Calculated properties

Compound	Case	Functional	Remark	Result
amorphous Ga-Zn oxide (Ga:Zn = 2:1)	O atom (neighbours Ga at 1.85 Å (which has 4 O), Ga at 1.87 Å (4 O), Ga at 1.92 Å (4 O); 3.99 Å from the defect) at an O vacancy (charge +2; the missing O was bonded to 2 Ga and 1 Zn; nearest metals Ga at 2.1 Å, Zn at 2.1 Å, Ga at 2.5 Å, Zn at 2.8 Å and Ga at 3.1 Å), 1 eV broadening, energy scale calibrated to ZnO's measured peak	LAK with a full core hole on r2SCAN geometries	not checked against measurements; a learned potential made the glass; includes a lasting rearrangement of the glass	O K-edge absorption cross section at the 1st of 2 peaks 1.24 Mb; O K-edge XAS intensity at the top of peak 2 of 2 (as a cross section) 0.50 Mb
low-density amorphous InGaZnO₄ (4.75 g/cm³)	O atom (neighbours Zn at 1.91 Å (which has 4 O), In at 2.10 Å (5 O), In at 2.19 Å (6 O)), quenched, defect-free, sample ID 6, 1 eV broadening applied, energy calibrant: measured ZnO peak	r2SCAN with a full core hole	not checked against measurements; a learned potential made the glass	O K-edge absorption cross section at the 1st of 2 peaks 1.13 Mb; O K-edge XAS intensity at the top of peak 2 of 2 (as a cross section) 0.64 Mb
a-InGaO (In:Ga = 1:1)	O atom (neighbours Ga at 1.85 Å (which has 4 O), Ga at 1.88 Å (4 O), Ga at 1.95 Å (4 O)), quenched, defect-free, sample ID 7, 1 eV broadening applied, energy calibrant: measured ZnO peak	r2SCAN with a full core hole	not checked against measurements; a learned potential made the glass	O K-edge absorption cross section at the 1st of 3 peaks 1.49 Mb; O K-edge XAS intensity at the top of peak 2 of 3 (as a cross section) 0.79 Mb; oxygen K-edge X-ray absorption cross section at peak 3 of 3 0.38 Mb
Ga₂O₃ in the amorphous state	O atom (neighbours Ga at 1.82 Å (which has 4 O), Ga at 1.91 Å (4 O), Ga at 2.00 Å (5 O)), quenched, defect-free, sample ID 5, 1 eV broadening applied, energy calibrant: measured ZnO peak	r2SCAN with a full core hole	not checked against measurements; a learned potential made the glass	O K-edge absorption cross section at the 1st of 3 peaks 1.23 Mb; O K-edge XAS intensity at the top of peak 2 of 3 (as a cross section) 0.97 Mb; oxygen K-edge X-ray absorption cross section at peak 3 of 3 0.58 Mb
non-crystalline In–Ga–Zn oxide with [In]:[Ga]:[Zn] = 2:1:3	O atom (neighbours Ga at 1.78 Å (which has 4 O), Zn at 1.88 Å (4 O), Zn at 1.97 Å (4 O)), quenched, defect-free, sample ID 7, 1 eV broadening applied, energy calibrant: measured ZnO peak	LAK with a full core hole on r2SCAN geometries	not checked against measurements; a learned potential made the glass	O K-edge absorption cross section at the 1st of 2 peaks 1.08 Mb; O K-edge XAS intensity at the top of peak 2 of 2 (as a cross section) 0.84 Mb
amorphous In-Ga-Zn oxide (In:Ga:Zn = 1:3:2)	mean spectrum of 8 random O atoms, defect-free, quenched sample 6, 1 eV broadening, energy scale calibrated to ZnO's measured peak	r2SCAN with half a core hole	not checked against measurements; a learned potential made the glass	σ_peak of the O K-edge absorption (single peak) 1.14 Mb
a-InGaO (In:Ga = 2:1)	O atom (neighbours Ga at 1.81 Å (which has 4 O), Ga at 1.96 Å (5 O), In at 2.08 Å (6 O)), quenched, defect-free, sample ID 1, 1 eV broadening applied, energy calibrant: measured ZnO peak	LAK with a full core hole on r2SCAN geometries	not checked against measurements; a learned potential made the glass	O K-edge absorption cross section at the 1st of 2 peaks 1.01 Mb; O K-edge XAS intensity at the top of peak 2 of 2 (as a cross section) 0.86 Mb
non-crystalline In–Ga–Zn oxide with [In]:[Ga]:[Zn] = 1:2:1	O atom (neighbours Zn at 1.92 Å (which has 4 O), Ga at 1.99 Å (5 O), Ga at 2.09 Å (6 O), In at 2.18 Å (6 O)), quenched, defect-free, sample ID 8, 1 eV broadening applied, energy calibrant: measured ZnO peak	LAK with a full core hole on r2SCAN geometries	not checked against measurements; a learned potential made the glass	O K-edge absorption cross section at the 1st of 2 peaks 1.08 Mb; O K-edge XAS intensity at the top of peak 2 of 2 (as a cross section) 0.76 Mb